Simulation summary

When rhombohedral Be3CdHg3S7 (beryllium cadmium mercury sulfide) (R3m) (-0.5% [0001] uniaxial strain) is calculated with r2SCAN, the atomic volume is 21 Å³/atom. We ran MACE-MPA-0 (machine-learned potential) on rhombohedral Mn-Fe-Pt compound Mn2Fe3Pt3 (R3m) (under 12 GPa) and found that its atomic volume is 13 Å³/atom. When monoclinic Ta-Ru compound Ta2Ru (C2/m) is calculated with r2SCAN, the cell parameter a is 10.24 angstrom, the cell parameter along the b axis is 3.174 angstrom, the unit-cell edge length c is 6.523 angstrom, the crystallographic density Dx is 15.50 g/cm^3, the average nearest-neighbor distance is 2.685 angstrom and the β (conventional cell) is 110.6 degrees. We ran HSE06+D3(BJ) on triclinic P4SeO7 (P-1) (under 2 GPa) and found that its calculated energy gap is 4.2 eV.